{"compound": "trigonal lanthanum silver oxysulfide (LaAgOS)", "space_group": "#156", "system": "under biaxial strain of +0.8% in the (0001) plane", "method": "PET-OMat-S (machine-learned potential)", "E(ε) − E(0) [meV/atom]": 1.845, "mean in-plane stress σ∥ (positive = tensile) [GPa]": 1.651}
{"compound": "tetragonal DyNbS4", "space_group": "#119", "system": "at p = 3 GPa", "method": "PBEsol", "spin polarization around the Fermi energy [%]": -92.55, "largest local spin magnetic moment μ_spin [Bohr magnetons]": 4.794}
{"compound": "Co6CrO8", "space_group": "P-1", "method": "PBE+U", "atomic volume [Å³/atom]": 10.2}
{"compound": "trigonal Ti2MoCu3", "space_group": "#156", "method": "r2SCAN+SOC", "remark": "doubtful: it includes the strain energy of another functional's geometry", "formation energy from the elements [eV/atom]": 0.22}
{"compound": "trigonal RuCoNi", "space_group": "#156", "method": "WC", "magnetic moment [Bohr magnetons per atom]": 0.54}
{"compound": "rhombohedral ordered Mg0.5Cd0.25Zn0.25O", "space_group": "#160", "system": "at p = 3 GPa", "method": "WC", "atomic volume [Å³/atom]": 10.2}
{"compound": "monoclinic Ti3NiSi4", "space_group": "#6", "system": "+1.5% axial strain in the [010] direction", "method": "r2SCAN", "DOS near EF (about ±0.2 eV) [states/eV per atom]": 0.499}
{"compound": "gamma-HMnO2", "space_group": "#14", "system": "at p = 16 GPa", "method": "MS2", "magnetic moment [Bohr magnetons per atom]": 0.00}
{"compound": "rhombohedral ordered Si2.5Sn0.5C2", "space_group": "#160", "method": "GFN1-xTB (tight binding)", "atomic volume [Å³/atom]": 13.1}
{"compound": "elpasolite cesium sodium lanthanum chloride", "space_group": "#225", "method": "PW91", "calculated band gap [eV]": 4.63}
{"compound": "monoclinic ordered Sc0.5In0.5N", "space_group": "#12", "system": "under biaxial strain of -1.5% in the (001) plane", "method": "PBEsol", "remark": "without LO-TO splitting", "ω_max(Γ) [1/cm]": 599}
{"compound": "Zr2Ge2TeO", "space_group": "P4mm", "system": "at 7.5 GPa", "method": "PBE", "volumetric strain [%]": -6.300}